La2C2O (space group C2/c, monoclinic) was studied in r2SCAN, where its absorption of a small sphere in water (400 to 700 nm) equals 29 μm²/μm³ and its absorption of a small sphere in water (700 to 1350 nm) equals 7.5 μm²/μm³. Within r2SCAN, barium hexagallate (space group P63mc, hexagonal) is found to have a bulk modulus of 186 GPa. CuNa6F8 (space group I4/mmm, tetragonal) was studied in r²SCAN+U, where its magnetisation equals 0.061 T. HfSc2YAs4 (space group P2/m, monoclinic) was studied in r2SCAN, where its states at the Fermi level per eV per atom of its element (Y 4d) equals 0.24, its states at the Fermi level per eV per atom of its element (Sc 3d) equals 0.32, its states at the Fermi level per eV per atom of its element (Hf 5d) equals 0.48, its states at the Fermi level per eV per atom of its element (As 4s) equals 0.003 and its states at the Fermi level per eV per atom of its element (As 4p) equals 0.073.